Calculated properties

When H at an interstitial site complexed with a Fe substitutional on Ga in gallium nitride (charge +1, spin 5/2, about C3v symmetry, nucleus: Ga with 4 N at 1.93 to 2.08 Å, 4.29 Å from the atom with the most spin) is calculated with PBEsol on HSE06 geometries, the ⁶⁹Ga quadrupole coupling constant is 29.7 MHz and the Voronoi spin population of the atom is 0.025 electrons. We ran PBEsol on HSE06 geometries on an O self-interstitial in monoclinic gallium oxide (charge -1, spin 1/2, about Ci symmetry, nucleus: Ga with 4 O at 1.83 to 1.91 Å, 4.58 Å from the atom with the most spin, mean of 2 alike) (remark: this charge is never the stable one) and found that its ⁶⁹Ga quadrupole coupling constant is 25.5 MHz and its Voronoi spin population of the atom is 0.002 electrons. When a vacancy of Ga in InGaZnO4 [P2/m] (Ga and Zn ordered in rows, charge 0, spin 1/2, about C1 symmetry, nucleus: Ga with 4 O at 1.78 to 1.89 Å, 4.01 Å from the atom with the most spin) is calculated with r2SCAN on HSE06 geometries (remark: the state is in doubt), the ⁶⁹Ga quadrupole coupling constant is -22.6 MHz and the Voronoi spin population of the atom is 0.000 electrons.